compound & space group & method & electronic density of states near the Fermi level (within about 0.4 eV) [states/eV per atom] & DOS spin polarization near EF [%] & maximum spin magnetic moment on a single atom [μ_B] \\
\hline
tetragonal Np1 Sb1 Te1 & P4/nmm, No. 129 & LDA & 2.423 & 89.59 & 3.569 \\